* MoSSe, neutral Se-on-S antisite in a sheet, 36-atom cell: GGA-PBEsol (remark: doubtful) E_vac − E_VBM 6.0 eV
* 2H-GaS, Zn atom occupying a Ga lattice site, biaxial ε∥ = +0.8% on (0001), doping level 1/16: LDA (remark: doubtful) M_tot per cell 0.198 Bohr magnetons, largest local spin magnetic moment μ_spin 0.027 Bohr magnetons
* GaBN2 (space group P3m1), (11-20) surface, 5.7 Å film: LDA E_vac − E_VBM 5.5 eV
* AlInO3 (11-20) surface (space group No. 161), 7.7 Å thick layer: PBE+D3 electron affinity (EA) 4.9 eV
* Bi2MnSe2Te2 (space group No. 160), two-dimensional structure, 1-layer: LDA magnetic moment per atom 0.7 μ_B/atom
* S6Sn2Ti (space group No. 12), two-dimensional structure, 2-layer stack: PBE+D3(BJ) electron affinity (EA) 5.9 eV
* Au3K2RbSb2 (space group No. 160): PET-MAD-S 1.6 (machine-learned potential) formation enthalpy -0.5 eV per atom
* Zr3N4 (space group I-43d): PET-OMat-S (machine-learned potential) bulk elastic modulus 116 GPa; vs measured: Zr3N4 (cubic, I-43d): bulk modulus = 224 GPa